LDA run on Ga₃PAsSb in P3m1, No. 156, neutral point defect Vac_Ga (next to 1 As and 3 Sb), 24-atom host supercell finished: mean outward displacement of first-shell atoms from the defect site = -0.366 angstrom, largest displacement magnitude among host-lattice atoms = 0.396 angstrom
PBEsol run on HfZrGeTiO₈ in I4̄, No. 82, neutral point defect Vac_Ge, 60-atom host supercell finished: mean outward displacement of first-shell atoms from the defect site = 0.204 angstrom, largest displacement magnitude among host-lattice atoms = 0.281 angstrom
PBE run on ZnCd₂SeSTe in Pmm2, No. 25, neutral point defect Vac_Zn (next to 2 S and 2 Te), 24-atom host supercell finished: mean outward displacement of first-shell atoms from the defect site = -0.081 angstrom, largest displacement magnitude among host-lattice atoms = 0.203 angstrom
r²SCAN run on HfFe₂SrO₆ in R3, No. 146, neutral point defect Vac_Sr, 40-atom host supercell finished: mean outward displacement of first-shell atoms from the defect site = 0.033 angstrom, largest displacement magnitude among host-lattice atoms = 0.279 angstrom
PBE run on Zr₂CN in P3̄m1, No. 164, neutral point defect Vac_Zr (next to 3 C and 3 N), 36-atom host supercell finished: mean outward displacement of first-shell atoms from the defect site = 0.142 angstrom, largest displacement magnitude among host-lattice atoms = 0.168 angstrom
r²SCAN run on Zn₆S₂Se₃Te in P3m1, No. 156, neutral point defect Se_S (site 2 of 2), 36-atom host supercell finished: mean outward displacement of first-shell atoms from the defect site = 0.085 angstrom, largest displacement magnitude among host-lattice atoms = 0.102 angstrom
r²SCAN run on Nb₂Zr₃HfN₆ in P6̄m2, No. 187, neutral point defect Zr_Hf, 48-atom host supercell finished: mean outward displacement of first-shell atoms from the defect site = 0.019 angstrom, largest displacement magnitude among host-lattice atoms = 0.019 angstrom
r²SCAN run on HfNi4As2 in P42/mnm, neutral Ni-on-Hf antisite, 28-atom cell finished: mean outward displacement of first-shell atoms from the defect site = -0.018 angstrom, largest displacement magnitude among host-lattice atoms = 0.277 angstrom
PBEsol run on Co₇Ti₄Ge₆ in Im3̄m, No. 229, neutral point defect Ge_Co (6-fold site), 34-atom host supercell finished: mean outward displacement of first-shell atoms from the defect site = 0.103 angstrom, largest displacement magnitude among host-lattice atoms = 0.103 angstrom
PBE run on HfTiO4 in Pc, neutral O vacancy (site 1 of 4), 24-atom cell finished: mean outward displacement of first-shell atoms from the defect site = 0.011 angstrom, largest displacement magnitude among host-lattice atoms = 0.096 angstrom
PBEsol run on SiGe in P3m1, No. 156, neutral point defect Vac_Ge, 36-atom host supercell finished: mean outward displacement of first-shell atoms from the defect site = -0.303 angstrom, largest displacement magnitude among host-lattice atoms = 0.320 angstrom
PBE run on NiPdFe₂Sb₁₂ in P1̄, No. 2, neutral point defect Vac_Fe (site 2 of 2), 32-atom host supercell finished: mean outward displacement of first-shell atoms from the defect site = -0.015 angstrom, largest displacement magnitude among host-lattice atoms = 0.089 angstrom
PBE run on MgZnO2 in P-4m2, neutral O vacancy, 32-atom cell finished: mean outward displacement of first-shell atoms from the defect site = -0.088 angstrom, largest displacement magnitude among host-lattice atoms = 0.234 angstrom
rVV10 run on W₄Se₅Te₃ in P1, No. 1, neutral point defect Se_Te (site 1 of 3), 24-atom host supercell finished: mean outward displacement of first-shell atoms from the defect site = -0.046 angstrom, largest displacement magnitude among host-lattice atoms = 0.048 angstrom
PBEsol run on PbSnTa₆ in Pm3̄, No. 200, neutral point defect Vac_Pb, 32-atom host supercell finished: mean outward displacement of first-shell atoms from the defect site = -0.119 angstrom, largest displacement magnitude among host-lattice atoms = 0.133 angstrom
r²SCAN run on Ti₃HfN₄ in Pm3̄m, No. 221, neutral point defect Vac_Ti, 32-atom host supercell finished: mean outward displacement of first-shell atoms from the defect site = 0.080 angstrom, largest displacement magnitude among host-lattice atoms = 0.093 angstrom
PBE run on WC-type tantalum nitride, neutral point defect Vac_N, 36-atom host supercell finished: mean outward displacement of first-shell atoms from the defect site = 0.008 angstrom, largest displacement magnitude among host-lattice atoms = 0.010 angstrom
rVV10 run on chromium silicon telluride in R3̄, No. 148, neutral point defect Si_Te, 30-atom host supercell finished: mean outward displacement of first-shell atoms from the defect site = -0.056 angstrom, largest displacement magnitude among host-lattice atoms = 0.235 angstrom
PBE run on Cd₄SSe₂Te in Pm, No. 6, neutral point defect Vac_Cd (site 3 of 4), 32-atom host supercell finished: mean outward displacement of first-shell atoms from the defect site = -0.146 angstrom, largest displacement magnitude among host-lattice atoms = 0.412 angstrom
PBE run on barium zirconate in P4/mmm, No. 123, neutral point defect Vac_Ba, +1.5% biaxial strain in the (001) plane, 30-atom supercell finished: mean outward displacement of first-shell atoms from the defect site = 0.106 angstrom, largest displacement magnitude among host-lattice atoms = 0.124 angstrom
PBEsol run on SnSi₂Ge₃ in P3m1, No. 156, neutral point defect Ge_Sn, 24-atom host supercell finished: mean outward displacement of first-shell atoms from the defect site = -0.116 angstrom, largest displacement magnitude among host-lattice atoms = 0.143 angstrom
PBEsol run on manganese diboride in P6/mmm, No. 191, neutral point defect Vac_Mn, 24-atom host supercell finished: mean outward displacement of first-shell atoms from the defect site = -0.037 angstrom, largest displacement magnitude among host-lattice atoms = 0.045 angstrom
r²SCAN run on Heusler AlRu₂Nb, neutral point defect Nb_Al, 32-atom host supercell finished: mean outward displacement of first-shell atoms from the defect site = 0.008 angstrom, largest displacement magnitude among host-lattice atoms = 0.037 angstrom
PBEsol run on In2AlSb2As in P3m1, neutral In-on-Sb antisite (next to 3 Al and 1 In), 24-atom cell finished: mean outward displacement of first-shell atoms from the defect site = 0.005 angstrom, largest displacement magnitude among host-lattice atoms = 0.096 angstrom
PBEsol run on GeSi₂ in Cm, No. 8, neutral point defect Vac_Si (site 2 of 8), 36-atom host supercell finished: mean outward displacement of first-shell atoms from the defect site = -0.247 angstrom, largest displacement magnitude among host-lattice atoms = 0.449 angstrom
PBE run on AlGa₃N₄ in P4̄3m, No. 215, neutral point defect Ga_Al, 32-atom host supercell finished: mean outward displacement of first-shell atoms from the defect site = 0.055 angstrom, largest displacement magnitude among host-lattice atoms = 0.055 angstrom
PBE run on Ni₄CoSi₁₀ in Immm, No. 71, neutral point defect Vac_Ni (site 1 of 2), 30-atom host supercell finished: mean outward displacement of first-shell atoms from the defect site = -0.114 angstrom, largest displacement magnitude among host-lattice atoms = 0.150 angstrom
r²SCAN run on rhodium ditelluride in Pa3̄, No. 205, neutral point defect Vac_Te, 24-atom host supercell finished: mean outward displacement of first-shell atoms from the defect site = 0.011 angstrom, largest displacement magnitude among host-lattice atoms = 0.309 angstrom
PBE run on zinc-blende AlAs in F-43m, neutral As vacancy, 32-atom cell finished: mean outward displacement of first-shell atoms from the defect site = -0.230 angstrom, largest displacement magnitude among host-lattice atoms = 0.230 angstrom
r²SCAN run on SnSi₅C₆ in C2, No. 5, neutral point defect Si_C (site 3 of 3), 36-atom host supercell finished: mean outward displacement of first-shell atoms from the defect site = 0.254 angstrom, largest displacement magnitude among host-lattice atoms = 0.265 angstrom
PBEsol run on gallium antimonide in P3m1, No. 156, neutral point defect Vac_Ga, 36-atom host supercell finished: mean outward displacement of first-shell atoms from the defect site = -0.316 angstrom, largest displacement magnitude among host-lattice atoms = 0.424 angstrom
PBEsol run on TaSbO₅ in Amm2, No. 38, neutral point defect Vac_Ta, 28-atom host supercell finished: mean outward displacement of first-shell atoms from the defect site = 0.070 angstrom, largest displacement magnitude among host-lattice atoms = 0.714 angstrom